compound & space group & functional & net magnetic moment [μB per atom] \\
\hline
B₂CHfTa & R3̄m, #166 & r²SCAN & 0.00 \\